DFT results

PET-OMAD-S (machine-learned potential) predicts that WVSi$_4$ in #65 has a min. optical phonon freq. at Γ (imag. as negative) of 192.4 cm-1.

MACE-MPA-0 (machine-learned potential) predicts that Nb3W2Mo in P3m1 has a min. optical phonon freq. at Γ (imag. as negative) of 136.0 cm-1.

PBEsol gives K5Cl3Br2 in Immm a min. optical phonon freq. at Γ (imag. as negative) of 46.44 cm-1.

MACE-MPA-0+D3(BJ) (machine-learned potential) predicts that In2GaSe2S in Cm has a min. optical phonon freq. at Γ (imag. as negative) of 46.72 cm-1.